Calculated properties

Formula & Symmetry & Functional & Result \\
\hline
LaSBr & P2$_1$/c & r²SCAN+rVV10 & average volume of lanthanum atoms by Bader partitioning 21.4 Å3; average volume of sulfur atoms by Bader partitioning 29.8 Å3; average volume of bromine atoms by Bader partitioning 37.0 Å3 \\
Mg$_3$Pt$_2$Au & P4/mmm & DFT (r2SCAN) & average volume of magnesium atoms by Bader partitioning 5.3 Å3; average volume of platinum atoms by Bader partitioning 26.8 Å3; average volume of gold atoms by Bader partitioning 27.2 Å3 \\
Bi$_3$O$_2$Se$_3$ & I4/mmm & r²SCAN+rVV10 & average volume of bismuth atoms by Bader partitioning 21.2 Å3; average volume of oxygen atoms by Bader partitioning 12.4 Å3; average volume of selenium atoms by Bader partitioning 30.7 Å3 \\
LiGd$_2$IrO$_6$ & P2$_1$/c & DFT (r2SCAN) & average volume of lithium atoms by Bader partitioning 2.9 Å3; average volume of gadolinium atoms by Bader partitioning 13.9 Å3; average volume of iridium atoms by Bader partitioning 11.0 Å3; average volume of oxygen atoms by Bader partitioning 12.3 Å3 \\
Ce2Ac3UN6 & C2/m & DFT (r2SCAN) & average volume of cerium atoms by Bader partitioning 18.6 Å3; average volume of actinium atoms by Bader partitioning 24.0 Å3; average volume of uranium atoms by Bader partitioning 16.5 Å3; average volume of nitrogen atoms by Bader partitioning 14.9 Å3 \\
BaAu$_4$In$_2$ & I4/mmm & DFT (r2SCAN) & average volume of barium atoms by Bader partitioning 23.6 Å3; average volume of gold atoms by Bader partitioning 23.9 Å3; average volume of indium atoms by Bader partitioning 19.0 Å3 \\
Ba2Ir2ZnSn3 & Cm & DFT (r2SCAN) & average volume of barium atoms by Bader partitioning 28.0 Å3; average volume of iridium atoms by Bader partitioning 26.8 Å3; average volume of zinc atoms by Bader partitioning 18.3 Å3; average volume of tin atoms by Bader partitioning 26.6 Å3 \\
SrTh(BO$_3$)$_2$ & R-3 & DFT (r2SCAN) & average volume of strontium atoms by Bader partitioning 17.3 Å3; average volume of thorium atoms by Bader partitioning 18.2 Å3; average volume of boron atoms by Bader partitioning 1.7 Å3; average volume of oxygen atoms by Bader partitioning 16.6 Å3 \\
Cs$_2$CdHfTe$_4$ & Fddd & r²SCAN+rVV10 & average volume of cesium atoms by Bader partitioning 42.0 Å3; average volume of cadmium atoms by Bader partitioning 23.7 Å3; average volume of hafnium atoms by Bader partitioning 17.5 Å3; average volume of tellurium atoms by Bader partitioning 53.7 Å3 \\
Bi$_2$In$_3$O$_8$ & C2/m & DFT (r2SCAN) & average volume of bismuth atoms by Bader partitioning 18.9 Å3; average volume of indium atoms by Bader partitioning 11.6 Å3; average volume of oxygen atoms by Bader partitioning 14.6 Å3 \\
Sr$_4$Ti$_4$O$_{11}$ & Pmm2 & r²SCAN+U & average volume of strontium atoms by Bader partitioning 16.0 Å3; average volume of titanium atoms by Bader partitioning 8.5 Å3; average volume of oxygen atoms by Bader partitioning 13.0 Å3 \\
Hf$_3$Zr$_3$MnSn$_2$ & P-62m & DFT (r2SCAN) & average volume of hafnium atoms by Bader partitioning 19.3 Å3; average volume of zirconium atoms by Bader partitioning 17.6 Å3; average volume of manganese atoms by Bader partitioning 22.0 Å3; average volume of tin atoms by Bader partitioning 29.9 Å3 \\